Computed values

Within r2SCAN+D3(BJ), C$_4$H$_{10}$N$_2$O$_2$ (Pnma, orthorhombic) (+1.6% (100) biaxial strain, out-of-plane dimension fixed) is found to have a hole eff. mass (directional harmonic avg.) of 3.346 m₀.

Within r²SCAN, Cu2C2N2TeSe (P3m1) is found to have a hole eff. mass (directional harmonic avg.) of 0.450 m₀.

Within vdW-DF-cx, Ni$_2$Se$_3$ (R-3m, rhombohedral) (at the lattice parameters of Pd$_2$Se$_3$) is found to have a mean density of states in a window of roughly ±0.2 eV centred on E$_F$ of 0.721 states/eV per atom.

CdLi$_2$SiTe$_4$ (I-42m, tetragonal) was studied in r²SCAN, where its hole eff. mass (directional harmonic avg.) equals 0.964 m₀, its Hill-averaged shear modulus G$_H$ equals 12.46 GPa, its aggregate Young's modulus Y (VRH) equals 32.77 GPa, its elastic stiffness constant C$_{11}$ equals 44.06 GPa and its elastic stiffness constant C$_{12}$ equals 28.52 GPa.

Within PBEsol+DMFT, Ba$_2$RuFeO$_6$ (Fm-3m, cubic) is found to have a max. long-lived d moment (PM state) of 4.628 Bohr magnetons and a largest instantaneous d-shell magnetic moment of 4.665 Bohr magnetons.

CsS3I (R3m) was studied in PBEsol, where its crystal density equals 3.252 g cm⁻³, its mean NN distance equals 2.604 Å, its a-axis lattice constant equals 7.589 Å, its lattice constant c equals 10.93 Å and its average distance from the I site to its 3 nearest neighbors equals 3.167 Å.

NiAgPd$_2$In$_2$ (P3m1, trigonal) was studied in LDA, where its mean density of states in a window of roughly ±0.2 eV centred on E$_F$ equals 0.449 states/eV per atom.

Within HSE06, Zn$_3$Hg$_2$S$_4$Te (Imm2, orthorhombic) (-1.6% equibiaxial strain in (001)) is found to have a computed E$_{gap}$ of 0.5 eV.

Within HSE06+D3(BJ), C$_{16}$Cl$_8$N$_2$ (P-1, triclinic) (remark: doubtful) is found to have a hole eff. mass (directional harmonic avg.) of 5.030 m₀.

Ti$_2$MoIr$_2$CoAl$_2$ (P-4m2, tetragonal) was studied in MACE-MPA-0 (machine-learned potential), where its Hill-averaged shear modulus G$_H$ equals 96.52 GPa, its aggregate Young's modulus Y (VRH) equals 252.5 GPa, its elastic stiffness constant C$_{11}$ equals 345.3 GPa, its elastic stiffness constant C$_{12}$ equals 139.8 GPa, its elastic stiffness constant C$_{13}$ equals 170.8 GPa and its elastic stiffness constant C$_{33}$ equals 321.5 GPa.

Within HISS, Pt$_8$Zr (I4/mmm, tetragonal) is found to have a computed E$_{gap}$ of 0.0 eV.

Within r²SCAN, Nb$_2$C (P-3m1, trigonal) (+2% (11-20) biaxial strain, out-of-plane dimension fixed) is found to have a computed E$_{gap}$ of 0.0 eV. As measured, unstrained NbC0.5 (alloy, orthorhombic) has a band gap of 0 eV (a metal, no gap).